wurtzite Zn0.67Mg0.33O:Si with 2.08% cation-site substitution and 2.08% of cation sites vacant for charge compensation, zero stress, single Zn30Mg16SiO48 SQS, monodomain state
functional: DFT (LDA)
remark: not checked against measurements
C11: 194 GPa
C12: 113 GPa
C13: 104 GPa
C33: 189 GPa
C44: 40 GPa

AlH(N(CH3)3) adsorbed on Al-terminated NiAl(100)
functional: RPBE//rev-vdW-DF2
remark: the same calculation in rev-vdW-DF2 missed its lab check
formation energy referenced to solid Al and gas-phase CH4, NH3 and H2: 2.04 eV

tetragonal (P42/nmc) ZrO2:Al,H with Al at a cation-site fraction of 6.25% and H at an anion-site fraction of 3.12%, zero pressure, one Zr30Al2O62H2 SQS
functional: DFT (LDA)
remark: the same calculation in r2SCAN+rVV10 missed its lab check
direction-averaged clamped-strain static permittivity: 36.0
minimum principal static dielectric constant (clamped, constant strain): 20.6
intermediate principal low-frequency dielectric constant at constant strain, ionic plus electronic: 38.8
largest principal static relative permittivity ε^S: 48.6

corundum (Al2O3), Rh_Al center, charge -1, spin 1/2, about C1 symmetry, nucleus: O with 4 Al at 1.81 to 2.01 Å, 4.27 Å from the atom with the most spin
functional: PBEsol on HSE06 geometries
remark: the sign means little, as η is near 1
oxygen-17 quadrupole coupling constant (QCC): 2.04 MHz